formula, symmetry, theory, result
Sn₃WP₆O₂₄, #146, r²SCAN, theoretical Eg^dir 3.14 eV; theoretical band gap with SOC 3.01 eV
Pt₆Pd₂LaCaB₂, #191, r²SCAN, formation energy -0.77 eV/atom